- wurtzite GaN (P63mc), Mn on Ga's site, charge 0, spin 2, about C3v symmetry, nucleus: Ga with 4 N at 1.93 to 1.96 Å, 3.19 Å from the atom with the most spin, mean of 6 alike: r²SCAN on HSE06 geometries (remark: the isotropic part lacks core polarization; in a test radical the isotropic part was over 25% off the all-electron value) A$_{iso}$(⁶⁹Ga) 15.7 MHz, dipolar hyperfine coupling T(⁶⁹Ga) (A∥ = A$_{iso}$ + 2T) 0.93 MHz